Task: estimate the r2SCAN+DMFT at 600 K with a fixed double counting, paramagnetic result for intermetallic ZrNbMn$_3$Ga (P$\bar{3}$m1) (double counting: fixed, bands: r2scan, kelvin: 600).
Answer: DMFT gap in the paramagnetic phase 0.0 eV, maximum persistent local magnetic moment along one axis in the paramagnetic state (DMFT) 1.11 μ_B and largest single-axis instantaneous local moment from dynamical mean-field theory 2.34 μ_B